Simulation summary

ScWO4 [Cmmm, #65], (010) surface, slab thickness = 10.4 Å; r2SCAN; density of states within about 0.2 eV of the Fermi level 0.484 states/eV per atom
WB4 [P6_3/mmc, #194], (10-10) surface, slab thickness = 7.6 Å; HSE06; density of states within about 0.2 eV of the Fermi level 0.215 states/eV per atom
LaIrSn [P-62m], (10-10) surface, 6.4 Å film; r2SCAN; density of states within about 0.2 eV of the Fermi level 0.696 states/eV per atom
Sc3Zn4Al2 [C2/m, #12], (010) surface, slab thickness = 4.3 Å; PBEsol (remark: doubtful: the cells may differ in a second way, such as a distortion that only some of them made, so their differences needn't come from the stated change); density of states within about 0.2 eV of the Fermi level 1.096 states/eV per atom
L10 VPt, (110) surface, slab thickness = 9.4 Å; HSE06; density of states within about 0.2 eV of the Fermi level 0.822 states/eV per atom
PdCu5 [Cmmm, #65], (100) surface, slab thickness = 3.7 Å; optB88-vdW; density of states within about 0.2 eV of the Fermi level 0.318 states/eV per atom
IrZn2Ge [P63/mmc], (0001) surface, 8.2 Å film; HISS; density of states within about 0.2 eV of the Fermi level 0.188 states/eV per atom
Pd4P [I4_1/a, #88]; HSE06; density of states within about 0.2 eV of the Fermi level 0.309 states/eV per atom